- BeSe in P42/mnm: LDA theoretical band-gap energy 2.76 eV [measured: BeSe (adamantine, F-43m): band gap = 4.3 eV (300 K)]
- ScRuCo₂C in P4/mmm, under biaxial strain of +1% in the (001) plane: optB88-vdW total magnetic moment per atom 0.20 μB/atom
- PdCo8 in I4/mmm, +3% biaxial strain in the (001) plane: r2SCAN (remark: without LO-TO splitting) highest optical phonon frequency at Γ 250 1/cm
- CaPdCuGa in R3m: PBEsol c13 23.72 GPa, c33 73.00 GPa, c44 16.46 GPa, polarization-averaged intraband plasma energy 6.425 eV, in-plane Drude plasma frequency 7.332 eV, bare c-axis plasma frequency ωp,c 4.039 eV
- Bi₂S₃ in R-3c, uniaxial [0001] strain of +1.6%: AM05 softest optical mode frequency at q = 0 (negative if unstable) 43.51 1/cm
- La₂Au₂Zn₄InGa in C222: PBEsol (remark: doubtful: the k-mesh, or the interpolation on it, may be too coarse) cell parameter a 6.127 angstrom, unit cell dimension c 6.146 angstrom
- MoPtS₂Te₂ in P3m1: HSE06 (remark: doubtful: it includes the strain energy of another functional's geometry) formation energy -0.40 eV atom⁻¹
- MgCdHgSe₃ in P3m1: PBEsol atomic volume 27.8 Å³/atom
- V₆Pd₂CuAu in Amm2: HSE06 atomic volume 13.7 Å³/atom
- Ba2TcH7 in Cm, +4.5% shear strain between [001] and [010]: PET-OMat-S+D3(BJ) (machine-learned potential) softest optical mode frequency at q = 0 (negative if unstable) 60.67 1/cm
- AlVO₄ in F-43m: PBEsol Hill-averaged shear modulus GH 22.99 GPa, VRH Young's modulus 64.02 GPa, c11 118.2 GPa, c12 89.71 GPa, c44 31.71 GPa
- NbPt₂S₃Se₃ in P3m1: rVV10 DOS within ~0.2 eV of EF 0.317 states/eV per atom, Hill-averaged shear modulus GH 29.18 GPa, VRH Young's modulus 72.83 GPa, c11 150.5 GPa, c12 44.64 GPa, c13 26.10 GPa
- NaAu in Fm-3m: HSE06 theoretical band-gap energy 1.35 eV
- GaBrCl₂ in P1, in the unit cell of InBrCl₂: PET-OMAD-S+D3(BJ) (machine-learned potential) (remark: without LO-TO splitting) highest optical phonon frequency at Γ 287 1/cm
- Sc₅Co₄Ni in P4/mmm, uniaxial [100] strain of +1.6%: PBEsol softest optical mode frequency at q = 0 (negative if unstable) 64.58 1/cm
- Mg₄Se₃S in P6₃mc: HSE06 (remark: doubtful: it includes the strain energy of another functional's geometry) mixing energy relative to MgSe and MgS in the P63mc structure 3.467 meV per atom